- LiSrN [P42/mmc]: AFQMC on cohesion (against r2SCAN) AFQMC correction to the cohesive energy -0.04 eV/atom
- NaMgF3 [Pm-3m]: AFQMC on cohesion (against r2SCAN) AFQMC correction to the cohesive energy 0.04 eV/atom
- Nowotny–Juza LiZnP: AFQMC on cohesion (against r2SCAN) AFQMC correction to the cohesive energy 0.02 eV/atom
- orthorhombic NaBeN [Pnma]: AFQMC on cohesion (against r2SCAN+rVV10) AFQMC correction to the cohesive energy -0.15 eV/atom